compound	case	theory	remark	work function (15.0 per nm²) [eV]	mean Bader charge per adsorbate (15.0 per nm²) [e]
an adlayer of atomic Cl on Mo(111)	1.2 nm² cell	rev-vdW-DF2	the surface itself rearranges	6.43	-0.48